Calculated properties

| Crystal | Case | Method | Remark | Shortest Hf_ads–O_surf bond distance [Å] | Shortest N_ads–Hf_surf bond distance [Å] | Largest Hf-N bond length change, adsorbed minus free molecule [Å] | Largest Hf-C bond length change, adsorbed minus free molecule [Å] | Largest C-N bond length change, adsorbed minus free molecule [Å] |
|---|---|---|---|---|---|---|---|---|
| HfCp(NMe2)3 adsorbed on bare monoclinic HfO2(001) | coverage 0.95 per nm², intact | r²SCAN+rVV10 | partly dissociated, with a bond stretched by over 18%; the surface is metastable, as it has a lower form; a bond of the surface opens | 2.20 | 2.18 | 0.483 | 0.141 | 0.037 |